Calculated properties

Calculations on LiMgPtGa in P63mc with r2SCAN+rVV10 yield a shear modulus of 30 GPa and a Young's modulus E of 80 GPa. Calculations on lanthanum magnesium silicide (La2MgSi2) in #127 with DFT (r2SCAN) yield a shear modulus of 45 GPa and a Young's modulus E of 111 GPa. With DFT (r2SCAN), we obtain for iron cobalt arsenide (FeCoAs) in #216 a shear modulus of 63 GPa and a Young's modulus E of 169 GPa. With r2SCAN+rVV10, we obtain for vanadium sulfide (V10S21) in #2 a shear modulus of 29 GPa and a Young's modulus E of 71 GPa. With r2SCAN+rVV10, we obtain for lithium protactinium oxide (LiPaO3) in #141 a shear modulus of 70 GPa and a Young's modulus E of 183 GPa. Calculations on mercury cadmium telluride (Hg4CdTe5) in #4 with r2SCAN+rVV10 yield a shear modulus of 8 GPa and a Young's modulus E of 21 GPa. Measurements on Hg0.8Cd0.2Te (alloy, F-43m) find a Young's modulus of 48.1 GPa (single crystal, (111) face, Bridgman-grown). With r2SCAN+U+rVV10, we obtain for strontium nickel fluoride (Sr2NiF6) in #61 a shear modulus of 34 GPa and a Young's modulus E of 86 GPa. Calculations on MoSi2-type Pd2Hf with DFT (r2SCAN) yield a shear modulus of 43 GPa and a Young's modulus E of 120 GPa. With DFT (PBEsol), we obtain for Zr3Co5Si in P-3m1 a shear modulus of 100 GPa and a Young's modulus E of 257 GPa. With DFT (r2SCAN), we obtain for SnNa3Ge2P3 in #8 a shear modulus of 19 GPa and a Young's modulus E of 49 GPa. Calculations on cadmium platinum ruthenium oxide (CdPt2Ru3O12) in #65 with DFT (r2SCAN) yield a shear modulus of 78 GPa and a Young's modulus E of 209 GPa. With DFT (r2SCAN), we obtain for Sc3HfAs4 in Pm-3m a shear modulus of 70 GPa and a Young's modulus E of 172 GPa. With r2SCAN+rVV10, we obtain for cesium molybdenum telluride (CsMo3Te3) in #176 a shear modulus of 18 GPa and a Young's modulus E of 46 GPa. With DFT (r2SCAN), we obtain for Hg2SiSe4 in #82 a shear modulus of 18 GPa and a Young's modulus E of 46 GPa. With DFT (r2SCAN), we obtain for tantalum molybdenum germanide (TaMo7Ge16) in #139 a shear modulus of 142 GPa and a Young's modulus E of 335 GPa. Calculations on scandium vanadium silicide (Sc3V2Si3) in #193 with DFT (r2SCAN) yield a shear modulus of 89 GPa and a Young's modulus E of 206 GPa. Calculations on petedunnite (CaZnSi2O6) in C2/c with DFT (r2SCAN) yield a shear modulus of 62 GPa and a Young's modulus E of 158 GPa. Calculations on Mg2FeTi3N6 in C2/m with DFT (r2SCAN) yield a shear modulus of 164 GPa and a Young's modulus E of 398 GPa. Calculations on titanium gold nitride (Ti4Au8N3) in #164 with DFT (r2SCAN) yield a shear modulus of 50 GPa and a Young's modulus E of 137 GPa. Calculations on Na7Be8MnSiO32As7 in #5 with DFT (r2SCAN) yield a shear modulus of 42 GPa and a Young's modulus E of 106 GPa. With DFT (r2SCAN), we obtain for HfKAsSe in #160 a shear modulus of 33 GPa and a Young's modulus E of 80 GPa. Calculations on In31CuP31I in #160 with DFT (PBEsol) yield a shear modulus of 31 GPa and a Young's modulus E of 80 GPa. With r2SCAN+rVV10, we obtain for RbSbTe2 in #166 a shear modulus of 17 GPa and a Young's modulus E of 44 GPa. With r2SCAN+rVV10, we obtain for TaW17MoS35 in Cm a shear modulus of 43 GPa and a Young's modulus E of 105 GPa.